First-principles data

r2SCAN+DMFT at 600 K with a fixed double counting run on AlTiFe2 [Fm-3m], double counting: fixed, kelvin: 600, wavelength: 532 finished: energy gap of the paramagnetic phase in the DMFT optical-response calculation = 0.0 eV, DMFT reflectance at 532 nm = 53 %, α_DMFT(λ = 532 nm) = 70.7 per μm, ∫σ_DMFT(ω)dω/∫σ_band(ω)dω for ħω below 0.5 eV = 75 %, solar absorptance αs of the smooth metallic surface (DMFT) = 44 %, DMFT luminous transmittance of a 10 nm thick metallic film = 17 %
r2SCAN+DMFT at 600 K with a fixed double counting run on CoZrSi [Pnma], double counting: fixed, kelvin: 600, wavelength: 633 finished: energy gap of the paramagnetic phase in the DMFT optical-response calculation = 0.0 eV, DMFT reflectance at 633 nm = 51 %, α_DMFT(λ = 633 nm) = 58.0 per μm, solar absorptance αs of the smooth metallic surface (DMFT) = 47 %, DMFT luminous transmittance of a 10 nm thick metallic film = 25 %
r2SCAN+DMFT at 600 K with a fixed double counting run on Fe5Ge2B [I4/mcm], double counting: fixed, kelvin: 600, wavelength: 633 finished: energy gap of the paramagnetic phase in the DMFT optical-response calculation = 0.0 eV, DMFT reflectance at 633 nm = 50 %, α_DMFT(λ = 633 nm) = 56.1 per μm, ∫σ_DMFT(ω)dω/∫σ_band(ω)dω for ħω below 0.5 eV = 82 %, solar absorptance αs of the smooth metallic surface (DMFT) = 46 %, DMFT luminous transmittance of a 10 nm thick metallic film = 31 %
r2SCAN+DMFT at 600 K with no U on the anions run on Ti4ScN4 [I4/m], double counting: following, bands: r2scan, kelvin: 600, wavelength: 5000 finished: energy gap of the paramagnetic phase in the DMFT optical-response calculation = 0.0 eV, DMFT reflectance at 5000 nm = 88 %, α_DMFT(λ = 5000 nm) = 33.6 per μm, ∫σ_DMFT(ω)dω/∫σ_band(ω)dω for ħω below 0.5 eV = 96 %, share of incident solar energy absorbed by a flat surface in DMFT = 37.9 %, DMFT luminous transmittance of a 10 nm thick metallic film = 34 %
r2SCAN+DMFT at 600 K with a fixed double counting run on PdMnGe [P-62m], double counting: fixed, kelvin: 600, wavelength: 633 finished: energy gap of the paramagnetic phase in the DMFT optical-response calculation = 0.0 eV, DMFT reflectance at 633 nm = 57 %, α_DMFT(λ = 633 nm) = 68.1 per μm, ∫σ_DMFT(ω)dω/∫σ_band(ω)dω for ħω below 0.5 eV = 121 %, solar absorptance αs of the smooth metallic surface (DMFT) = 41 %, DMFT luminous transmittance of a 10 nm thick metallic film = 24 %
r2SCAN+DMFT at 600 K with no U on the anions run on TaTiN [P4/nmm], double counting: following, bands: r2scan, kelvin: 600, wavelength: 5000 finished: energy gap of the paramagnetic phase in the DMFT optical-response calculation = 0.0 eV, DMFT reflectance at 5000 nm = 89 %, α_DMFT(λ = 5000 nm) = 35.6 per μm, ∫σ_DMFT(ω)dω/∫σ_band(ω)dω for ħω below 0.5 eV = 95 %, share of incident solar energy absorbed by a flat surface in DMFT = 39.5 %, DMFT luminous transmittance of a 10 nm thick metallic film = 27 %
r2SCAN+DMFT at 600 K with no U on the anions run on Ti2Sc2N3 [I4/mmm], double counting: following, bands: r2scan, kelvin: 600, wavelength: 633 finished: energy gap of the paramagnetic phase in the DMFT optical-response calculation = 0.0 eV, DMFT reflectance at 633 nm = 47 %, α_DMFT(λ = 633 nm) = 46.9 per μm, ∫σ_DMFT(ω)dω/∫σ_band(ω)dω for ħω below 0.5 eV = 92 %, solar absorptance αs of the smooth metallic surface (DMFT) = 51 %, light transmittance τv (10 nm film, DMFT) = 41.3 %
r2SCAN+DMFT at 600 K with no U on the anions run on Ti4ScN6 [C2/m], double counting: following, bands: r2scan, kelvin: 600, wavelength: 5000 finished: energy gap of the paramagnetic phase in the DMFT optical-response calculation = 0.0 eV, DMFT reflectance at 5000 nm = 92 %, α_DMFT(λ = 5000 nm) = 32.9 per μm, ∫σ_DMFT(ω)dω/∫σ_band(ω)dω for ħω below 0.5 eV = 93 %, share of incident solar energy absorbed by a flat surface in DMFT = 64.7 %, DMFT luminous transmittance of a 10 nm thick metallic film = 47 %
r2SCAN+DMFT at 600 K with no U on the anions and a fixed double counting run on Co2La2Br [P-6m2], double counting: fixed, kelvin: 600, wavelength: 555 finished: energy gap of the paramagnetic phase in the DMFT optical-response calculation = 0.0 eV, DMFT reflectance at 555 nm = 47 %, α_DMFT(λ = 555 nm) = 55.9 per μm, solar absorptance αs of the smooth metallic surface (DMFT) = 48 %, DMFT luminous transmittance of a 10 nm thick metallic film = 30 %
r2SCAN+DMFT at 600 K with a fixed double counting run on MnCoAl2 [I4/mmm], double counting: fixed, bands: r2scan, kelvin: 600, wavelength: 5000 finished: energy gap of the paramagnetic phase in the DMFT optical-response calculation = 0.0 eV, DMFT reflectance at 5000 nm = 86 %, α_DMFT(λ = 5000 nm) = 29.9 per μm, ∫σ_DMFT(ω)dω/∫σ_band(ω)dω for ħω below 0.5 eV = 63 %, share of incident solar energy absorbed by a flat surface in DMFT = 47.6 %, DMFT luminous transmittance of a 10 nm thick metallic film = 32 %
r2SCAN+DMFT at 600 K with no U on the anions and a fixed double counting run on alpha-MnAs [P63/mmc], double counting: fixed, bands: r2scan, kelvin: 600, wavelength: 5000 finished: energy gap of the paramagnetic phase in the DMFT optical-response calculation = 0.0 eV, DMFT reflectance at 5000 nm = 81 %, α_DMFT(λ = 5000 nm) = 23.3 per μm, ∫σ_DMFT(ω)dω/∫σ_band(ω)dω for ħω below 0.5 eV = 70 %, share of incident solar energy absorbed by a flat surface in DMFT = 41.5 %, DMFT luminous transmittance of a 10 nm thick metallic film = 23 %; vs experiment: MnAs (P63/mmc): band gap = 0 eV (metallic, no gap)
r2SCAN+DMFT at 600 K with no U on the anions run on Ti5N4 [I4/m], double counting: following, bands: r2scan, kelvin: 600, wavelength: 633 finished: energy gap of the paramagnetic phase in the DMFT optical-response calculation = 0.0 eV, DMFT reflectance at 633 nm = 69 %, α_DMFT(λ = 633 nm) = 81.5 per μm, ∫σ_DMFT(ω)dω/∫σ_band(ω)dω for ħω below 0.5 eV = 97 %, solar absorptance αs of the smooth metallic surface (DMFT) = 36 %, light transmittance τv (10 nm film, DMFT) = 30.4 %
r2SCAN+DMFT at 600 K with no U on the anions and a fixed double counting run on half-Heusler MgNiSb [F-43m], double counting: fixed, kelvin: 600, wavelength: 555 finished: energy gap of the paramagnetic phase in the DMFT optical-response calculation = 0.0 eV, DMFT luminous transmittance of a 10 nm thick metallic film = 64 %
r2SCAN+DMFT at 600 K with a fixed double counting run on Mn2ErSi2 [I4/mmm] (remark: 4f levels left out) finished: energy gap of the paramagnetic phase in the DMFT optical-response calculation = 0.0 eV, ∫σ_DMFT(ω)dω/∫σ_band(ω)dω for ħω below 0.5 eV = 57 %, DMFT reflectance at 5000 nm = 79 %, share of incident solar energy absorbed by a flat surface in DMFT = 47.2 %
r2SCAN+DMFT at 600 K with U = 0.1 eV, J = 0 eV and a fixed double counting run on Al2Co3Fe [P4/mmm], u: 0.1, j: 0.0, double counting: fixed, kelvin: 600, wavelength: 365 finished: energy gap of the paramagnetic phase in the DMFT optical-response calculation = 0.0 eV, DMFT reflectance at 365 nm = 52 %, α_DMFT(λ = 365 nm) = 91.6 per μm, ∫σ_DMFT(ω)dω/∫σ_band(ω)dω for ħω below 0.5 eV = 100 %, solar absorptance αs of the smooth metallic surface (DMFT) = 39 %, DMFT luminous transmittance of a 10 nm thick metallic film = 19 %
r2SCAN+DMFT at 600 K with no U on the anions run on GaTi2N [P63/mmc], double counting: following, bands: r2scan, kelvin: 600, wavelength: 5000 finished: energy gap of the paramagnetic phase in the DMFT optical-response calculation = 0.0 eV, DMFT reflectance at 5000 nm = 91 %, α_DMFT(λ = 5000 nm) = 32.0 per μm, ∫σ_DMFT(ω)dω/∫σ_band(ω)dω for ħω below 0.5 eV = 99 %, share of incident solar energy absorbed by a flat surface in DMFT = 44.2 %, DMFT luminous transmittance of a 10 nm thick metallic film = 23 %